DFT results

cadmium silicon diarsenide (CdSiAs2) (No. 156) (at 2 GPa) was studied in GGA-PBEsol, where its density of states within about 0.2 eV of the Fermi energy equals 0.354 states/eV per atom and its average electron speed at the Fermi level equals 4.337 10⁵ m/s.
silver orthovanadate (Ag3VO4) (No. 15) (under biaxial strain of +1.5% in the (001) plane) was studied in GGA-PBE, where its harmonic average of the effective mass of holes over crystal directions equals 1.278 m₀, its E_strained − E_unstrained equals 1.126 meV atom⁻¹ and its average in-plane stress (σxx + σyy)/2 (tensile > 0) equals 0.800 GPa.